Compound, Space group, System, Functional, Remark, Result
low-cristobalite AlPO4 (110), -, 10.2 Å slab, LDA, -, electron affinity 3.18 eV
lithium niobite (LiNbO2), -, "Ir_Li, with 25% iridium", revTPSS, -, net μ_spin per cell 1.943 μB
Mn2Ni3Cu3, No. 155, -, r2SCAN, -, DOS within ~0.4 eV of E_F 0.537 states/eV per atom; electron spin polarization in an energy window around E_F -27.17 %; maximum site-projected spin moment 3.801 μB
PtPdAgGa, No. 99, "neutral Pt_Pd, periodic cell with 32 atoms", optB88-vdW, -, DOS within ~0.4 eV of E_F 0.262 states/eV per atom
ordered Ge1.75Si0.25C, No. 156, "neutral V_C (site 4 of 4), relative to the pure elements, supercell of 36 atoms", r2SCAN, -, E_f 0.93 eV
AlInGaTe3, No. 12, -, SCAN, doubtful: it includes the strain energy of another functional's geometry, mixing energy relative to In2GaTe3 and Al2GaTe3 in the C2/m structure 1.383 meV atom⁻¹
Sc4GeO8 (100), No. 12, 10.1 Å slab, HSE06, -, E_surf 1.22 J/m^2
TaVMn, No. 74, "neutral vanadium on the tantalum site, relative to the pure elements, supercell of 36 atoms", r²SCAN+rVV10, doubtful: it includes the strain energy of another functional's geometry, E_f -0.74 eV
Mg2PtGaO6, No. 146, "Cd_Ga, substituted fraction x = 1/4", rev-vdW-DF2, doubtful: it includes the strain energy of another functional's geometry, ΔE_sub 3.15 eV
CaSc2O4, No. 63, -, PBEsol, -, conduction-band effective mass 0.85 m₀
YCu4Al2, No. 139, "Au_Cu, substituted fraction x = 1/16", vdW-DF-C09, doubtful: it includes the strain energy of another functional's geometry, ΔE_sub -0.53 eV
ScHfMn4, No. 216, -, PBEsol, -, DOS within ~0.4 eV of E_F 1.208 states/eV per atom; maximum site-projected spin moment 0.494 μB